{"formula": "AlSiO3", "sg": "P-31m, #162", "case": "+1.5% biaxial strain parallel to (0001)", "xc": "GW (G0W0@r2SCAN)", "calculated smallest direct gap [eV]": 8.304}